First-principles data

Crystal  Space group  Method  Result  experimental value
β-indium monoselenide  P63/mmc  r2SCAN+D3(BJ)  electron effective mass 0.12 m_0  InSe (phase not stated): electron mass 0.143 m_e
In5Te6  C2/m  r²SCAN  a-axis length 7.481 Å; unit-cell edge length b 12.94 Å; c 7.500 Å  -